First-principles data

- B1 GaN: r2SCAN B_0 246 GPa; vs experimental value: bulk modulus = 208 GPa (rock salt, high-pressure phase, bulk sample, high-pressure X-ray diffraction)
- Al₇P₆As (space group R3m): GFN1-xTB (tight binding) B_0 69 GPa
- B3 AlP: PBE B_0 82 GPa; vs experimental value: bulk modulus = 95 GPa
- ScGe₂NbO₆ (space group Amm2): PBE B_0 79 GPa
- HfWN2 (space group P-6): SevenNet-l3i5 (machine-learned potential) B_0 290 GPa
- cuprite Cu₂O: RPBE+D3 B_0 100 GPa; vs experimental value: bulk modulus = 111.96 GPa (Cu2O type, adiabatic, Hill average from single-crystal elastic constants, ultrasonic pulse)
- NaNbS2 (space group P63/mmc): PBE B_0 77 GPa
- In₂GaAlP₄ (space group P4̄m2): GFN1-xTB (tight binding) B_0 72 GPa